First-principles data

r2SCAN+U run on MoP2O7 (#4) finished: theoretical bandgap = 1.71 eV
r2SCAN+rVV10 run on K3Ta3O6(BO3)2 (#189) finished: calculated density = 5.58 g cm⁻³, decomposition energy ΔEd (compound minus competing phases) = -2 meV atom⁻¹, cohesive energy (E_coh) = 6.63 eV atom⁻¹ [measured: density = 5.61 g/cm³ (single crystal, measured density)]
DFT (r2SCAN) run on U5Ga3N (#193) finished: atomic volume = 21.5 Å³ per atom
DFT (r2SCAN) run on UHfTa2C4 (#166) (remark: the magnetic order is undecided) finished: net spin moment = 0.00 μB/atom